When Hf$_{2}$Si (I4/mcm, no. 140) (0.2 at.% excess Hf) is calculated with RPBE + dilute-defect thermodynamics (remark: the same calculation in r2SCAN missed its lab check on diffusion in compounds; a lower path may exist), the effective activation energy of Hf interstitial diffusion along the c axis at 300 °C (formation + migration) is 6.74 eV.